First-principles data

Compound  System  Theory  Remark  Result
α-cristobalite SiO₂(101) surface with 4.9 single silanol groups per nm²  C atom (in C12H21O5Ti; bonded to 3 H and O; one of 2 alike) of the adsorbed product of the step O-Ti(C5Me5)(OMe)2* + O3 → O-Ti(OMe)2(C5Me5O3)* (earlier: Ti(C5Me5)(OMe)3 binds at O-H and loses OMe as MeOH), adsorbed at a surface density of 0.61 × 10¹⁴ per cm²  r2SCAN on r2SCAN+rVV10 geometries  the product may have lower forms  Bader effective charge of carbon in the ground state 0.48 e; Bader charge on C in the core-hole state, including the charge of the hole -0.58 e; adsorbate Bader electron gain in the core-hole state (overstates charge transfer) 0.10; peak-to-peak variation of the initial-state carbon 1s shift among like atoms 0.12 eV
Al₂O₃ (amorphous, bare surface)  C atom (bonded to H and 2 C; C-C 1.39 Å) of intact adsorbed pyridine, adsorbed at a surface density of 0.90 × 10¹⁴ per cm²  r2SCAN on r2SCAN+rVV10 geometries  one small patch, and a learned potential made the glass; a bond of the surface opens; less sure, as electrons probably drifted into a level that the hole pulls down  Bader charge on C in the core-hole state, including the charge of the hole -1.19 e; adsorbate Bader electron gain in the core-hole state (overstates charge transfer) 0.10